bare W(110) substrate, ordered monolayer of the thiol C6H5F9S (R-SH → RS* + ½ H2, R = 1H,1H,2H,2H-perfluorohexyl), 1-molecule cell, 3.54 molecules/nm²; r2SCAN+rVV10 on rev-vdW-DF2 geometries (remark: not checked against measurements); energy of reaction per attached molecule starting from the unfunctionalised substrate and the gas (negative if downhill) -3.05 eV; work function of the surface without the monolayer 5.02 eV
AlN(0001) surface with 3/4 of the topmost Al atoms terminated by NH₂ and the remaining 1/4 by NH₃, C atom (in C2H3O2, which has no bond to the surface; bonded to 2 O and C) of reacted acetic acid (split into C2H3O2 (with no bond to the surface) and H (on N)), at a coverage of 1.00/nm²; HSE06 ΔSCF on r2SCAN+rVV10 geometries (remark: its lab check passed, but had no case like this; the slab has an unscreened polarization field; the slab's own field lowers the top's lines by roughly 0.55 eV against the substrate's; other products may be lower); binding energy Eb of the carbon 1s level with respect to the vacuum level of the surface without adsorbates (calibrated to one measured line) 291.82 eV
cyclo[CH(SiI)CHCHCHCH](ads) → Cp(ads) + SiI(ads) on the mixed Ru/Si-terminated (110) surface of CsCl-structured RuSi; harmonic transition-state theory on optB88-vdW//rev-vdW-DF2 (remark: the same calculation in rev-vdW-DF2 missed its lab check on barriers); log10 of the forward rate constant in s⁻¹ at 200 °C 4.9; log10 of the forward rate constant in s⁻¹ at 300 °C 6.4; log10 of the forward rate constant in s⁻¹ at 400 °C 7.3; log10 of the site-normalized backward rate constant in s⁻¹ at unit coverages, 300 °C 9.9
amorphous SiO₂ with one OH group per six Si atoms (Si₃₆O₇₅H₆ model), one Kr atom, passing through a ring of 9 Si and 9 O at one periodic cell's bottleneck, centred 2.09 Å from the nearest atom of the undisturbed structure, closest contact 2.74 Å between Kr of the gas and O of the glass; PBE0-D3(BJ) on r2SCAN+rVV10 geometries (remark: not checked against measurements; the glass is a bond-switching model); permeation energy barrier ΔE_perm (top of the easiest pathway through the glass, with the free gas as zero) 1.88 eV; migration barrier from the lowest-energy site to the highest saddle point on the most favorable path through the glass 2.06 eV
monoclinic HfO2 in P21/c, vacancy of O next to a vacancy of O, charge -3, spin 1/2, on the O site with 4 Hf at a mean 2.20 Å and the O site with 4 Hf at a mean 2.20 Å, about Ci symmetry, nucleus: Hf with 7 O at 2.06 to 2.26 Å, 3.37 Å from the atom with the most spin, mean of 2 alike; hybrid DFT (HSE06); spin density integrated over the atom's Voronoi cell 0.003 electrons; d-orbital spin population in the atom's PAW sphere 0.002 electrons
zircon-type HfSiO₄, (N_O + Hᵢ) complex, charge +1, spin 1/2, about C1 symmetry, nucleus: Hf with 7 O at 2.04 to 2.30 Å, 1 N at 2.23 Å and 1 H at 2.55 Å, 2.23 Å from the atom with the most spin; hybrid DFT (HSE06) (remark: this charge is never the stable one); spin density integrated over the atom's Voronoi cell -0.010 electrons; d-orbital spin population in the atom's PAW sphere -0.010 electrons
bare α-quartz SiO2(0001), closed by siloxane bridges, etch step (*O)4Si + HF(g) + NH3(g) → (*O)3SiF + *OH + NH3(g) (HF breaking the Si-O back bond, with NH3 as the proton's relay), 1.44 nm² cell; r2SCAN+rVV10 (remark: one edge is a state of the slab's back); calculated gap between the highest occupied and lowest unoccupied levels of the thin slab before reaction, including surface states 6.52 eV
adsorbate-free Rh(111), Cl atom (bonded to Ta, and to 2 Rh of the surface; one of 2 alike) of intact adsorbed TaCl5, at a coverage of 1.01/nm²; PBEsol ΔSCF on r2SCAN+rVV10 geometries (remark: its lab check passed, but had no case like this); binding energy of the Cl 2p3/2 photoemission line (zero at the Fermi level, calibrated using one measured line) 198.80 eV
gaseous YH2, name: yttrium dihydride; binary-encounter-Bethe (BEB) theory on Hartree-Fock orbitals with an ωB97M-V threshold (remark: not checked against measurements; Hartree-Fock's electronic state may differ from DFT's); total EI cross section (50 eV) 6.98 Å²; total EI cross section (70 eV) 6.69 Å²; total EI cross section (100 eV) 6.04 Å²; total EI cross section (200 eV) 4.38 Å²; total EI cross section (500 eV) 2.42 Å²; total EI cross section (1000 eV) 1.44 Å²
MgAl2O4 spinel in Fd-3m, B on O's site; DD-RSH-CAM; full width at half maximum of the emission band at 300 K for hole capture at charge +2 0.98 eV
clean molybdenum (110) surface, inhibitor layer of FC6H4NH2 (bound by FC6H4NH2 → C6H5NF* + ½ H2), 1.54 nm² surface unit cell; optB88-vdW//r2SCAN+rVV10 (remark: r2SCAN+rVV10 missed its lab check on layers' densities and losses; the full layer is bonded otherwise than a lone molecule); maximum coverage before sites run out or added molecules gain over 2.0 eV less than the first 2.6 molecules per nm²
H_i in a-Ga-Zn-O (Ga:Zn = 1:5), realization no. 4 of the 150-atom cell; r2SCAN + transition-state theory (remark: a learned potential made the glass; not checked against measurements); proton/deuteron diffusivity ratio (100 °C) 1.1; proton/deuteron diffusivity ratio (200 °C) 1.1; proton/deuteron diffusivity ratio (300 °C) 1.1; proton/deuteron diffusivity ratio (400 °C) 1.1